Computed values

ωB97M-V//ωB97X-D3(BJ) predicts that the gas-phase dissociation ZnCl2(AsH3)⁺ (in loosely held pieces) → ZnCl2 + AsH3⁺ (remark: not checked against measurements; DFT may falsely share the charge between the ion's pieces) has a dissociation energy at 0 K of 0.57 eV.
Experiment gives Mo (Im-3m) a mean surface energy of 2.6 J/m². RPBE on rescaled PBEsol geometries gives the (701) surface of molybdenum (Im-3m) (unreconstructed, vicinal to (100)) (remark: not checked against measurements) a surface energy of 3.02 J/m².
r2SCAN+rVV10//rev-vdW-DF2 predicts that the dissociation of adsorbed CH2CO into adsorbed CHCO and H on Ir(111) (remark: the same calculation in rev-vdW-DF2 missed its lab check) has an activation barrier from the adsorbed reactant of 0.45 eV and an energy of the transition state relative to the gas-phase reactant of -1.73 eV.
r2SCAN+rVV10 predicts that a single Ru adatom on one layer of pseudomorphic Ir on Rh(111) (remark: not checked against measurements; the program warned about an electronic state; functionals disagree on its spin; the slab's magnetism may be an artefact; the added element's arrangement is assumed) has a hopping diffusion barrier in the easiest direction of 0.234 eV.
r²SCAN predicts that an In atom (with a share of the trapped electrons; neighbours O at 2.17, 2.25, 2.28 and 2.53 Å; nearest metal In at 3.10 Å; 3.25 Å from the defect) at an O vacancy (charge 0; the missing O was bonded to 2 In and 2 Zn; nearest metals In at 2.1 Å, Zn at 2.1 Å, Zn at 2.6 Å, In at 3.2 Å and In at 3.5 Å) in amorphous In-Ga-Zn oxide (In:Ga:Zn = 4:2:3) (remark: such values missed their lab check, which had only other elements; a learned potential made the glass; it may ionize in a larger cell; includes a lasting rearrangement of the glass) has a quadrupole coupling C_Q of ¹¹⁵In of -279 MHz and a field-gradient asymmetry η of 0.46.
r²SCAN predicts that tellurium-doped tetragonal-phase HfO2 (P42/nmc), doping level 3.12% of cation sites (stress-free, one quasi-random Hf31TeO64 cell) (remark: not checked against measurements; the tetragonal cell has distorted in this method) has a shortest edge of the pseudocubic cell of 5.075 Å, a middle edge of the pseudocubic cell of 5.106 Å and a longest edge of the pseudocubic cell of 5.203 Å.
r²SCAN gives Mo substituting for Ni at the Σ3 (112)[1-10] symmetric tilt grain boundary in CsCl-type NiAl (4.98 solute atoms per nm²) a shortest Mo-Al distance of 2.45 Å, a shortest Mo-Ni distance of 2.79 Å, a Bader charge of the Mo solute of -2.15 e and an expansion normal to the boundary, relative to the clean one of 0.24 Å.
CCSD(T)//ωB97X-D3(BJ) predicts that the dipolar dissociation (DD) channel e⁻ + Nb(OH)2 → [OH]⁻ + [Nb(OH)]⁺ + e⁻ (gas phase) (remark: not checked against measurements) has a thermochemical threshold energy at 0 K of 10.39 eV.
r2SCAN+rVV10 predicts that polar orthorhombic (Pca21) HfO2 with Sr on 3.12% of the cation sites and compensating vacancies on 1.56% of the O sites ((111) film at -1% biaxial strain, one quasi-random Hf31SrO63 cell, uniform polarization reversal with oxygen crossing the cation planes, through Pbcm) (remark: not checked against measurements) has a switching barrier of 156.2 meV per formula unit, an energy of the reversed state relative to the start, with the dopants left in place of -0.7 meV per formula unit, a spontaneous polarization (half the charge switched along c) of 64.8 μC/cm² and a spontaneous polarization (normal to the film) of 38.2 μC/cm².
PBE0-D3(BJ)//ωB97X-D3(BJ) predicts that the gas-phase dissociative ionization e⁻ + Cu(OH)(dmap) → Cu(dmap) + OH⁺ + 2 e⁻ (dmap: 1-dimethylamino-2-propoxo) (remark: not checked against measurements) has a thermochemical threshold energy at 0 K of 16.33 eV.
r2SCAN+rVV10 predicts that a freestanding Hf0.5Zr0.5O2 membrane with (101) faces and 12 cation layers, derived from the polar oIII polymorph (Pca2_1) (polar axis c, Hf and Zr in alternate planes, bare) (remark: not checked against measurements; it may have no barrier to the lower form; only metastable) has a spacing between cation layers 1 and 2 (counted from the polarization's positive face) of 1.346 Å, a spacing between cation layers 2 and 3 (counted from the polarization's positive face) of 2.061 Å, a spacing between cation layers 3 and 4 (counted from the polarization's positive face) of 1.715 Å, a spacing between cation layers 4 and 5 (counted from the polarization's positive face) of 1.850 Å, a spacing between cation layers 5 and 6 (counted from the polarization's positive face) of 1.831 Å and a spacing between cation layers 6 and 7 (counted from the polarization's positive face) of 1.836 Å.
r2SCAN+rVV10 gives MoO2Cl2 on Si(111) whose top Si atoms each carry one CH3 (coverage 0.87 per nm², intact) (remark: not checked against measurements; the gap nearly closes, so it's sensitive to the cell and method) an adsorption energy (negative if bound) of -0.37 eV.
PBEsol predicts that anatase-structured TiO2 ((112) film at +1% biaxial strain, space group C2/c) (remark: not checked against measurements) has a theoretical band gap of 2.13 eV.
LAK + Boltzmann transport with a constant mean free path gives YWC2 (Pnma) (r2SCAN structure, axes b < a < c) (remark: the same calculation in r2SCAN missed its lab check; the mean Hall coefficient's sign depends on the scattering that is assumed; so anisotropic that a polycrystal's value can lie far from the mean) an ordinary weak-field Hall coefficient at 295 K (negative if electron-like) (field along a) of -0.350 ×10⁻¹⁰ m³/C, an ordinary weak-field Hall coefficient at 295 K (negative if electron-like) (field along b) of -13.0 ×10⁻¹⁰ m³/C, an ordinary weak-field Hall coefficient at 295 K (negative if electron-like) (field along c) of 6.28 ×10⁻¹⁰ m³/C and an ordinary weak-field Hall coefficient at 295 K (negative if electron-like) (averaged over directions) of -2.37 ×10⁻¹⁰ m³/C.
harmonic transition-state theory on RPBE//rev-vdW-DF2 gives the bond-breaking step that turns adsorbed SiClF2 into adsorbed SiF2 plus chlorine adatom on Co/Si-terminated CoSi2(110) (remark: the saddle has no imaginary mode on a rigid slab) a log10 of the forward rate constant in s⁻¹ (200 °C) of 10.3, a log10 of the forward rate constant in s⁻¹ (300 °C) of 10.7, a log10 of the forward rate constant in s⁻¹ (400 °C) of 11.0 and a log10 of the backward rate constant in s⁻¹ (300 °C, per site at unit coverages) of 11.9.
r2SCAN+rVV10 gives the reaction O-Hf(NEtMe)3* + N2H4 → O-Hf(NEtMe)2(NHNH2)* + HNEtMe (co-reactant's ligand exchange; following O-H* + Hf(NEtMe)4 → O-Hf(NEtMe)3* + HNEtMe; the grafted Hf is bonded to one O and one OH of the surface) on SiO2(101) surface (α-cristobalite) bearing 4.9 OH/nm² as single silanols (1.63 nm² cell) a H-N distance at the transition state (a bond that the reaction forms) of 1.36 Å, a Hf-N distance at the transition state (a bond that the reaction forms) of 2.30 Å, a N-H distance at the transition state (a bond that the reaction breaks) of 1.26 Å, a Hf-N distance at the transition state (a bond that the reaction breaks) of 2.25 Å and a lower bound on the transition state's imaginary frequency of 1220 cm-1.
harmonic transition-state theory on RPBE//rev-vdW-DF2 predicts that NH2* + O* → NH* + OH* on the Si-terminated PtSi(011) surface (b < a < c) (remark: the surface itself rearranges) has a log10 of the forward rate constant in s⁻¹ (200 °C, per site at unit coverages) of 9.0, a log10 of the forward rate constant in s⁻¹ (300 °C, per site at unit coverages) of 9.6, a log10 of the forward rate constant in s⁻¹ (400 °C, per site at unit coverages) of 10.0 and a log10 of the backward rate constant in s⁻¹ (300 °C, per site at unit coverages) of 12.3.
r2SCAN + Boltzmann transport with a constant mean free path gives rock-salt scandium bismuthide (Fm-3m) (r2SCAN structure) (remark: this method missed its lab check; without dispersion, so weakly bound layers or chains may lie too far apart; the mean Hall coefficient's sign depends on the scattering that is assumed; the bands' parts of the mean Hall coefficient nearly cancel, so unequal scattering could change even its sign) an ordinary weak-field Hall coefficient at 295 K (negative if electron-like) of -6.40 ×10⁻¹⁰ m³/C.
r²SCAN gives Sc replacing In in bixbyite indium oxide (Ia-3) (charge 0, on the In site with 6 O at 2.13 to 2.23 Å) a Bader charge of O (mean over 2 atoms 4.3 Å from the defect's centre) of -1.28 e.
r2SCAN-D4/SMD//B3LYP-D4 with 12 explicit outer waters predicts that the aqueous equilibrium [MoO2(C6H4O2)(OH)(H2O)]⁻ ⇌ [MoO3(C6H4O2)]²⁻ + H2O + H⁺ (ligand, in any protonation state: catecholate) (remark: the same calculation in ωB97M-V/SMD missed its lab check; the method's mean absolute error on like measurements is 2.6 log units) has a pKa at 25 °C of 3.8.
harmonic transition-state theory on RPBE//rev-vdW-DF2 predicts that the reaction SiClF* → SiF* + Cl* on Ni-terminated δ-Ni2Si(100) (axes b < a < c) has a log10 of the forward rate constant in s⁻¹ (200 °C) of 10.9, a log10 of the forward rate constant in s⁻¹ (300 °C) of 11.2, a log10 of the forward rate constant in s⁻¹ (400 °C) of 11.4 and a log10 of the backward rate constant in s⁻¹ (300 °C, per site at unit coverages) of 9.0.
a collision-limit estimate on PBE0-D3(BJ) predicts that the gas-phase reaction GaMe2(CH2Ph) → GaMe2 + CH2Ph (remark: not checked against measurements) has a log10 of an upper bound on the high-pressure rate constant in s⁻¹ (200 °C) of -9.1, a log10 of an upper bound on the high-pressure rate constant in s⁻¹ (300 °C) of -4.1 and a log10 of an upper bound on the high-pressure rate constant in s⁻¹ (400 °C) of -0.6.
r²SCAN gives a free-standing wire, 0.76 nm across and running along [110], of titanium aluminide (P4/mmm) (indices of the four-atom cell, 8 atoms per repeat, as Al4Ti4) (remark: this method missed its lab check on elements' work functions; magnetic here, unlike the bulk, perhaps spuriously) a work function of 4.09 eV.
PBE0-D3(BJ)//ωB97X-D3(BJ) predicts that the gas-phase dissociation Sb(OH)3 → Sb(OH)2 + OH (remark: not checked against measurements) has a bond dissociation energy at 0 K of 3.71 eV.
r²SCAN gives Co at the Σ19 (331)[1-10] symmetric tilt grain boundary in fcc Cu (substituting for Cu 3.3 Å from the boundary plane, one solute atom per 1.11 nm²) (remark: this method missed its lab check) a segregation energy from a substitutional site in bulk Cu (negative if bound) of 0.00 eV.
HSE06 + Boltzmann transport with a constant mean free path predicts that Pd1 Se6 Ta2 (C2/m) (r2SCAN structure, axes b < c < a) (remark: the same calculation in r2SCAN missed its lab check; without dispersion, so weakly bound layers or chains may lie too far apart; the mean Hall coefficient's sign depends on the scattering that is assumed; so anisotropic that a polycrystal's value can lie far from the mean; numerically unsure, as it hardly conducts in one direction) has an ordinary weak-field Hall coefficient at 295 K (negative if electron-like) (averaged over directions) of -85.1 ×10⁻¹⁰ m³/C.
rev-vdW-DF2 on r2SCAN+rVV10 geometries predicts that one lithium atom on an unsupported, defect-free monolayer of 1T-SnS2 (remark: the same calculation in r2SCAN+rVV10 missed its lab check) has a binding energy (at its deepest site, against the free atom, positive if bound) of 2.82 eV and an energy relative to the free atom (at the transition state for passing through) of -0.11 eV.
RPBE-D3//r2SCAN+rVV10 predicts that HF adsorbed on the hydroxylated monoclinic HfO2 (-111) surface (2.3 terminal OH/nm² and 2.3 bridging OH/nm²) (coverage 0.76 per nm², reacted: split into F (on Hf) and H (on O), 1 F-H bond opened) (remark: not checked against measurements; other products may be lower) has a reactive adsorption energy from the gas (negative if exothermic) of -1.51 eV.
CCSD(T)//ωB97X-D3(BJ) predicts that the gas-phase dissociative ionization e⁻ + SiH3(tBu) → SiH3⁺ + tBu + 2 e⁻ (remark: not checked against measurements) has a thermochemical threshold energy at 0 K of 11.47 eV.
TASK predicts that CsCl-type MgAu (remark: not checked against measurements) has a product ρλ of resistivity and mean free path (constant mean free path) of 8.78 ×10⁻¹⁶ Ω m².
RPBE on r2SCAN geometries predicts that Zr diffusing by the vacancy mechanism in copper dialuminide (I4/mcm) (on Al's site, paired with a vacancy of Al) (remark: not checked against measurements) has a solute-vacancy binding energy (positive if they attract) of 1.12 eV.
RPBE gives W at the coincidence interface of Rh(111) with Si-terminated 3C-SiC(111) (one solute atom per 0.75 nm², matched at 4:3 surface cells, rotated by 30°, SiC strained by 0.7% and 0.7%) (remark: the same calculation in r2SCAN missed its lab check; an idealized interface, with no sites tried inside the SiC; the conductor would break within itself first; includes a transfer of charge that parted faces wouldn't have) a Rice-Wang change in the work of separation per solute atom (negative if embrittling) (solute on the SiC fracture surface) of 3.29 eV.